Crystal	Symmetry	Method	Remark	Result
orthorhombic Rh5LaSb2	#71	r²SCAN	-	bulk modulus 156 GPa
orthorhombic Al2Pd2Rh	#65	r²SCAN	-	heat of formation -0.89 eV atom⁻¹
CsCoNpSe3	Cmcm	r²SCAN+rVV10	-	electron density-of-states effective mass 6.0 m_e; effective density of states at the conduction band edge at 300 K 3.7e+20 cm^-3; energy distance to the next-lowest conduction band with the same spin orientation 0.11 eV; hole mass 3.5 m_e; m*_DOS,h 4.5 m_e; effective density of states at the valence band edge at 300 K 2.4e+20 cm^-3
orthorhombic NiTi2N	#63	r²SCAN	-	N(EF) 0.81 per eV per atom
Cu2MnSnSeS3	Cm	r²SCAN	-	abs(m_spin) on Mn (SOC) 4.16 μB
La3Zn3Ga2	Cmcm	r²SCAN	-	Drude plasma frequency 2.38 eV; Fermi velocity vF (rms) 2.91 ×10⁵ m/s; λ × ρ0 27.3 ×10⁻¹⁶ Ω m²; lowest Drude plasma frequency 2.18 eV; largest principal value of ωp 2.66 eV; electrical resistivity times electron mean free path (ρ·λ) for transport along the best axis 24.8 ×10⁻¹⁶ Ω m²
Ba2Au6ZnSi	Fm-3m	r²SCAN	-	R at λ = 450 nm 45 %; R at λ = 550 nm 27 %; R at λ = 633 nm 41 %; R at λ = 650 nm 46 %
monoclinic HfScY2N4	#10	r²SCAN	-	NN Hf–N separation 2.26 Å; NN Sc–N separation 2.30 Å; NN Y–N separation 2.39 Å
NbVPd4	Pmmm	r²SCAN	metallic, and in good metals electrons carry most of the heat	bulk/shear modulus ratio 2.50; vl 5.30 km/s; transverse wave speed cT 2.71 km/s; average sound speed v_avg 3.03 km/s; Debye temp. 366 K; minimum lattice thermal conductivity 0.98 W/m·K
Sc5IrPt2In2	P4/mbm	r²SCAN	-	average atomic basin volume of scandium from Bader analysis 11.6 Å^3; average atomic basin volume of iridium from Bader analysis 32.5 Å^3; average atomic basin volume of platinum from Bader analysis 27.7 Å^3; average atomic basin volume of indium from Bader analysis 29.6 Å^3
rhombohedral Pb3CaBr8	#166	r²SCAN+rVV10	-	valence-band separation Ev1 − Ev2 0.07 eV
monoclinic VCl2F2	#13	r²SCAN+U+rVV10 shifted to the HSE06 gap	-	refractive index at 40° from [001] at a wavelength of 589 nm 1.90; index of refraction along b at a wavelength of 589 nm 2.20; RI at 589 nm (vibration direction 49° from a) 2.67
tetragonal IrLaSb	#109	r²SCAN+rVV10	-	optical absorption per unit volume of a small spherical particle in water between 400 and 700 nm 17 μm²/μm³; optical absorption per unit volume of a small spherical particle in water between 700 and 1350 nm 5.1 μm²/μm³
monoclinic IrRh2Ca8	#8	r²SCAN	-	heat of formation -0.26 eV atom⁻¹
Na2Li(NH2)3	P42/m	r²SCAN	-	modulus of rigidity 16.7 GPa; E-modulus 41.9 GPa; Poisson ratio 0.25; calculated density 1.61 g/cm^3; hydrostatic bulk modulus 28.2 GPa; universal elastic anisotropy index 0.35
orthorhombic GaAu2Ag2Mg	#26	r²SCAN	-	EFG tensor eigenvalue Vzz for Mg 0.59 ×10²¹ V/m²; Mg quadrupolar asymmetry parameter ηQ 0.45; magnitude of CQ(Mg) 2.82 MHz; maximum magnesium nuclear quadrupole resonance (NQR) frequency 0.815 MHz; EFG tensor eigenvalue Vzz for Ga 8.43 ×10²¹ V/m²; Ga quadrupolar asymmetry parameter ηQ 0.37
monoclinic AuAg2F6	#15	r²SCAN	-	4d orbital population per Ag atom (occupied states) 9.6; occupied Ag 4d band centre relative to EF -1.93 eV; 5d orbital population per Au atom (occupied states) 8.6; occupied Au 5d band centre relative to EF -3.83 eV; 2p orbital population per F atom (occupied states) 5.6; occupied F 2p band centre relative to EF -3.90 eV
monoclinic BiYBa2O6	#12	r²SCAN	-	electron density-of-states effective mass 0.54 m_e; effective density of states at the conduction band edge at 300 K 1e+19 cm^-3; ΔE to next CB 4.03 eV; hole mass 2.7 m_e; m*_DOS,h 9.6 m_e; effective density of states at the valence band edge at 300 K 7.5e+20 cm^-3
rhombohedral YbFr3F6	#166	r²SCAN	-	5d orbital population per Yb atom (occupied states) 1.1; normalized first moment of the occupied Yb 5d projected density of states about the VBM -3.63 eV; 4f orbital population per Yb atom (occupied states) 13; normalized first moment of the occupied Yb 4f projected density of states about the VBM -1.08 eV; 2p orbital population per F atom (occupied states) 5.7; normalized first moment of the occupied F 2p projected density of states about the VBM -2.82 eV
triclinic Ti2ON2	#1	r²SCAN	-	valence-band separation Ev1 − Ev2 0.02 eV
CrMnPtGa	F-43m	r²SCAN	-	average atomic basin volume of chromium from Bader analysis 11.8 Å^3; average atomic basin volume of manganese from Bader analysis 11.3 Å^3; average atomic basin volume of platinum from Bader analysis 21.4 Å^3; average atomic basin volume of gallium from Bader analysis 13.1 Å^3
Cu3Au-type Cu3Pt	-	r²SCAN	metallic, and in good metals electrons carry most of the heat	electronic heat conductivity λe at 300 K by the Wiedemann–Franz–Lorenz law 230 W/m·K; bulk/shear modulus ratio 3.12; vl 4.61 km/s; transverse wave speed cT 2.18 km/s; average sound speed v_avg 2.46 km/s; Debye temp. 315 K; minimum lattice thermal conductivity 0.93 W/m·K
rhombohedral Zn3RhZr2	#166	r²SCAN	-	μ_Zr 0.48 μB; μ_Rh -0.04 μB
cubic GaCo6La12	#204	r²SCAN + SOC	-	magnetic anisotropy energy density 0.092 MJ/m³; magneto-crystalline anisotropy energy E_MCA 0.050 meV per magnetic atom